Task: estimate the r2SCAN-D4//ωB97X-D3(BJ) result for the gas-phase dissociative electron attachment e⁻ + PMe2(tBu) → PMe2⁻ + tBu (remark: not checked against measurements).
Answer: thermodynamic energy threshold E_thr at 0 K 1.95 eV

Q: What does B2GP-PLYP-D3(BJ)//ωB97X-D3(BJ) give for the gas-phase dissociative ionization e⁻ + BMe2(dmp) → BMe2 + dmp⁺ (rearranged) + 2 e⁻ (dmp: 3-dimethylaminopropyl) (remark: not checked against measurements)?
A: The thermodynamic energy threshold E_thr at 0 K is 9.72 eV.

Q: What does ωB97M-V//ωB97X-D3(BJ) give for the gas-phase ion-pair formation e⁻ + SbH2(NMe2) → SbH2⁻ + NMe2⁺ (rearranged) + e⁻ (remark: not checked against measurements)?
A: The thermodynamic energy threshold E_thr at 0 K is 6.45 eV.

Q: What does CCSD(T)//ωB97X-D3(BJ) give for dissociative electron attachment to gas-phase OsF5 yielding OsF4⁻ + F (remark: not checked against measurements)?
A: The thermodynamic energy threshold E_thr at 0 K is -1.04 eV.

Q: What does r2SCAN-D4//ωB97X-D3(BJ) give for the gas-phase ion-pair formation e⁻ + HfEt(NMe2) → HfEt⁻ + NMe2⁺ (rearranged) + e⁻ (remark: not checked against measurements; the spin-orbit correction may lower a closed shell slightly too much)?
A: The thermodynamic energy threshold E_thr at 0 K is 9.60 eV.

Q: What does PBE0-D3(BJ)//ωB97X-D3(BJ) give for the gas-phase dissociative electron attachment e⁻ + YCl2(NHtBu) → YCl2⁻ + NHtBu (remark: not checked against measurements)?
A: The thermodynamic energy threshold E_thr at 0 K is 2.63 eV.

Q: What does ωB97M-V//ωB97X-D3(BJ) give for the gas-phase dissociative electron attachment e⁻ + Pt(CO)2(NMe3) → Pt(CO)2⁻ + NMe3 (remark: not checked against measurements)?
A: The thermodynamic energy threshold E_thr at 0 K is -0.21 eV.

Q: What does B2GP-PLYP-D3(BJ)//ωB97X-D3(BJ) give for the gas-phase dissociative ionization e⁻ + InCl2(iPr-amd) → InCl2 + iPr-amd⁺ (rearranged) + 2 e⁻ (iPr-amd: N,N'-diisopropylacetamidinato) (remark: not checked against measurements)?
A: The thermodynamic energy threshold E_thr at 0 K is 9.24 eV.

Task: estimate the ωB97M-V//ωB97X-D3(BJ) result for the gas-phase dissociative ionization e⁻ + La(NEtMe)2(OH) → La(NEtMe)(OH)⁺ + NEtMe + 2 e⁻ (remark: not checked against measurements).
Answer: thermodynamic energy threshold E_thr at 0 K 8.00 eV

Task: estimate the CCSD(T)//ωB97X-D3(BJ) result for dissociative electron ionisation of an isolated TaCl3Br2 molecule giving neutral TaCl2Br2, Cl⁺ and 2 outgoing electrons (remark: not checked against measurements).
Answer: thermodynamic energy threshold E_thr at 0 K 16.45 eV

Q: What does B2GP-PLYP-D3(BJ)//ωB97X-D3(BJ) give for the gas-phase dissociative ionization e⁻ + LaH(iPr)2 → La(iPr)2 + H⁺ + 2 e⁻ (remark: not checked against measurements)?
A: The thermodynamic energy threshold E_thr at 0 K is 16.46 eV.

Q: What does CCSD(T)//ωB97X-D3(BJ) give for the gas-phase ion-pair formation e⁻ + Ta(NEt)Cl3 → Ta(NEt)Cl2⁺ + Cl⁻ + e⁻ (remark: not checked against measurements)?
A: The thermodynamic energy threshold E_thr at 0 K is 9.12 eV.

Q: What does B2GP-PLYP-D3(BJ)//ωB97X-D3(BJ) give for the gas-phase dissociative electron attachment e⁻ + CrCp(OH) → CrCp⁻ + OH (remark: not checked against measurements)?
A: The thermodynamic energy threshold E_thr at 0 K is 3.55 eV.

Task: estimate the ωB97M-V//ωB97X-D3(BJ) result for the MgH + rearranged NiPr2⁺ + 2e⁻ channel in the electron ionization of gas-phase MgH(NiPr2) (remark: not checked against measurements).
Answer: thermodynamic energy threshold E_thr at 0 K 7.74 eV

Q: What does CCSD(T)//ωB97X-D3(BJ) give for the gas-phase dissociative electron attachment e⁻ + S(OH)(OtBu) → S(OH) + OtBu⁻ (remark: not checked against measurements)?
A: The thermodynamic energy threshold E_thr at 0 K is 0.98 eV.

Q: What does B2GP-PLYP-D3(BJ)//ωB97X-D3(BJ) give for the gas-phase dissociative electron attachment e⁻ + SbH(tBu)2 → SbH(tBu)⁻ + tBu (remark: not checked against measurements)?
A: The thermodynamic energy threshold E_thr at 0 K is 0.86 eV.

Q: What does PBE0-D3(BJ)//ωB97X-D3(BJ) give for the gas-phase ion-pair formation e⁻ + WCl5(NHtBu) → WCl5⁻ + NHtBu⁺ (rearranged) + e⁻ (remark: not checked against measurements)?
A: The thermodynamic energy threshold E_thr at 0 K is 3.81 eV.

Q: What does ωB97M-V//ωB97X-D3(BJ) give for the gas-phase ion-pair formation e⁻ + Ti(NHtBu)(OMe)3 → Ti(OMe)3⁻ + NHtBu⁺ (rearranged) + e⁻ (remark: not checked against measurements)?
A: The thermodynamic energy threshold E_thr at 0 K is 8.00 eV.

Q: What does ωB97M-V//ωB97X-D3(BJ) give for the gas-phase dissociative ionization e⁻ + BH2(SMe) → BH2 + SMe⁺ (rearranged) + 2 e⁻ (remark: not checked against measurements)?
A: The thermodynamic energy threshold E_thr at 0 K is 12.67 eV.

Task: estimate the r2SCAN-D4//ωB97X-D3(BJ) result for the gas-phase dissociative ionization e⁻ + SeMe(NEt2) → SeMe⁺ + NEt2 + 2 e⁻ (remark: not checked against measurements).
Answer: thermodynamic energy threshold E_thr at 0 K 10.59 eV

Q: What does CCSD(T)//ωB97X-D3(BJ) give for the gas-phase dissociative electron attachment e⁻ + Ta(NtBu)Br → Ta(NtBu) + Br⁻ (remark: not checked against measurements; a ground state's spin is unsure)?
A: The thermodynamic energy threshold E_thr at 0 K is 0.51 eV.

Q: What does CCSD(T)//ωB97X-D3(BJ) give for the gas-phase dissociative electron attachment e⁻ + Si(iBu)F3 → SiF3 + iBu⁻ (remark: not checked against measurements)?
A: The thermodynamic energy threshold E_thr at 0 K is 4.14 eV.

Task: estimate the ωB97M-V//ωB97X-D3(BJ) result for the gas-phase ion-pair formation e⁻ + Hf(CF3)(NMe2)3 → Hf(CF3)(NMe2)2⁺ (rearranged) + NMe2⁻ + e⁻ (remark: not checked against measurements).
Answer: thermodynamic energy threshold E_thr at 0 K 8.02 eV

Task: estimate the ωB97M-V//ωB97X-D3(BJ) result for the gas-phase ion-pair formation e⁻ + Zn(dmp)2 → Zn(dmp)⁻ (rearranged) + dmp⁺ (rearranged) + e⁻ (dmp: 3-dimethylaminopropyl) (remark: not checked against measurements).
Answer: thermodynamic energy threshold E_thr at 0 K 7.78 eV